Simulation summary

1. Cs2LaInCl6 (P21/c): r²SCAN+rVV10 mean Bader atomic volume of cesium 39.3 Å³, mean Bader atomic volume of lanthanum 20.6 Å³, mean Bader atomic volume of indium 29.9 Å³, mean Bader atomic volume of chlorine 36.8 Å³
2. GaZn$_{2}$La$_{8}$ (C2/m): r²SCAN number of 5d electrons per lanthanum atom in filled states 2.4, normalized first moment of the occupied La 5d projected density of states about E$_{F}$ -1.16 eV, number of 4f electrons per lanthanum atom in filled states 0.1, normalized first moment of the occupied La 4f projected density of states about E$_{F}$ -0.76 eV, number of 3d electrons per zinc atom in filled states 9.9, normalized first moment of the occupied Zn 3d projected density of states about E$_{F}$ -7.13 eV
3. C$_{8}$H$_{7}$N$_{3}$S$_{2}$ (P2$_{1}$2$_{1}$2$_{1}$): r²SCAN+rVV10 E$_{hull}$ 125 meV/atom, cohesive energy of the solid 5.00 eV atom⁻¹, crystallographic density D$_{x}$ 1.66 g/cm³
4. Mn2BrCl4 (Fdd2): r²SCAN+U+rVV10 electronic DOS at the Fermi energy 0.17 per eV per atom